DFT results

FeAu$_4$, (101) film, ~8 Å thick ({551} of the parent cubic lattice)
functional: DFT (LDA)
magnetic moment per atom: 0.6 μB per atom

Mo6C5 (C2/m)
functional: DFT-PBEsol
formation enthalpy: 0.0 eV per atom

tetragonal YScSb (1 0 0) surface (#129), t$_{film}$ = 10.7 Å
functional: DFT-r2SCAN
work function φ: 3.6 eV

orthorhombic BaZnCl$_4$ (#60), Cl$_{\mathrm{i}}^{0}$ center, 24-site supercell, all Δμ = 0 relative to the elemental phases
functional: DFT-r2SCAN
defect formation enthalpy ΔH$_f$: 0.8 eV

monoclinic SnPtO$_4$ (#10), vanadium incorporated on the Sn sublattice, substituted fraction x = 1/4
functional: DFT-r2SCAN
total spin magnetic moment of the cell: 1 Bohr magnetons
maximum local spin moment: 0.904 Bohr magnetons

H4FeNBr3 (P63)
functional: DFT-HSE06
remark: doubtful
calculated largest energy gap near the Fermi level: 2.856 eV

ZrMo2VS8 (Imm2), In substituting for Mo, 1 in 4
functional: rVV10
ΔE$_{sub}$: 4.3 eV

triclinic NiV$_2$F$_{12}$ (#2), sheet, 1L nanosheet
functional: DFT-HSE06
valence band maximum below the vacuum level: 10.0 eV